1. Rb2Na3TlSe4 in P42/mcm: HSE06 theoretical direct gap E_g^dir 1.80 eV
2. α-ThC2 in C2/c: r2SCAN magnetization M 0.00 Bohr magnetons per atom
3. NaAlSiC₂ in P3m1: HSE06 theoretical direct gap E_g^dir 3.52 eV, density 2.78 g/cm^3
4. LiMg₅Ni₂O₈ in P4/mmm: r2SCAN highest magnetic moment on any atom 1.32 Bohr magnetons, saturation magnetization 0.00 T, unsigned degree of spin polarisation at E_F 0.0 %, energy of the lowest non-ferromagnetic order relative to the ferromagnetic state -66 meV per magnetic atom